MS2 predicts that YSi2Ge2 (P-3m1) has a calculated band gap of 0.00 eV.

DFT (LDA) predicts that LaO (Fm-3m) has a calculated band gap of 0.00 eV. In experiments on it, the band gap is 0 eV (NaCl type, metallic, no gap).

HSE12s+SOC predicts that Zr2SSeTe2 (P3m1) (-0.8% uniaxial strain along [11-20]) has a calculated band gap of 0.00 eV.

HISS predicts that CaRhN (P4_2/mmc) has a calculated band gap of 0.00 eV.

LMBJ predicts that La2S2Te (Immm) has a calculated band gap of 2.25 eV.

DFT-r2SCAN predicts that potassium hydride (KH) (R3m) has a calculated band gap of 3.78 eV.

DFT-HSE06 gives Ti3NbPd2 (P4/mmm) a calculated band gap of 0.00 eV.

DFT-PBEsol gives V5Pt3 (P-4m2) a calculated band gap of 0.00 eV.

DFT-HSE06 gives niobium monosulfide (NbS) (I4_1md) a calculated band gap of 0.00 eV.

DFT-PBEsol predicts that Ta4AlW5 (P4/mmm) has a calculated band gap of 0.00 eV.

DFT-HSE06 predicts that Ca2Cu4Se3S (Cm) has a calculated band gap of 1.92 eV.

r2SCAN+rVV10 gives VNi5 (P4/mmm) a calculated band gap of 0.00 eV.